DFT results

We ran r2SCAN+D4 on zirconium trichloride [P21/m, No. 11] and found that its formation energy per atom is -2.07 eV/atom. Measurements on ZrCl3 (phase not stated) find a formation enthalpy of -179 kcal/mol (single crystal, 298.15 K).
We ran GGA-PBE on beta-lithium orthovanadate and found that its formation energy per atom is -2.39 eV/atom.
When Co2 Fe1 Hf1 [Fm-3m, No. 225] is calculated with r2SCAN meta-GGA, the formation energy per atom is -0.23 eV/atom.
When LiBe2CrO4 [R-3m] is calculated with r2SCAN+U, the formation energy per atom is -2.66 eV/atom.